Task: estimate the DFT-PBEsol result for diffusion of Zn-site Cu via Zn vacancies in zinc blende ZnS [F-43m] (path: the lowest for long-range travel, charge -2) (remark: not checked against measurements).
Answer: lowest principal value of the saddle's elastic dipole less the ground state's orientation average (positive if it expands the crystal) -7.2 eV, middle principal value of the saddle's elastic dipole less the ground state's orientation average (positive if it expands the crystal) -1.4 eV and highest principal value of the saddle's elastic dipole less the ground state's orientation average (positive if it expands the crystal) 2.1 eV

Task: estimate the DFT-r2SCAN result for Ag hopping between interstitial positions in bixbyite yttrium oxide (path: the lowest for long-range travel, charge +1) (remark: a rival form or path lies close; not checked against measurements).
Answer: lowest principal value of the saddle's elastic dipole less the ground state's orientation average (positive if it expands the crystal) -6.8 eV, middle principal value of the saddle's elastic dipole less the ground state's orientation average (positive if it expands the crystal) 4.3 eV and highest principal value of the saddle's elastic dipole less the ground state's orientation average (positive if it expands the crystal) 7.1 eV

Q: What does DFT-PBEsol give for Cr migration by the interstitial mechanism in wurtzite BeO [P63mc] (path: the lowest for long-range travel within one plane, charge +3) (remark: a rival form or path lies close; the supercell may bias an open shell's anisotropy; not checked against measurements)?
A: The lowest principal value of the saddle's elastic dipole less the ground state's orientation average (positive if it expands the crystal) is -7.7 eV, the middle principal value of the saddle's elastic dipole less the ground state's orientation average (positive if it expands the crystal) is 0.6 eV and the highest principal value of the saddle's elastic dipole less the ground state's orientation average (positive if it expands the crystal) is 4.9 eV.

Q: What does DFT-HSE06 give for Sb hopping between interstitial positions in alpha-quartz germanium dioxide (path: the lowest for long-range travel along one line, charge +3) (remark: a rival form or path lies close; not checked against measurements)?
A: The lowest principal value of the saddle's elastic dipole less the ground state's orientation average (positive if it expands the crystal) is -2.7 eV, the middle principal value of the saddle's elastic dipole less the ground state's orientation average (positive if it expands the crystal) is 1.7 eV and the highest principal value of the saddle's elastic dipole less the ground state's orientation average (positive if it expands the crystal) is 3.2 eV.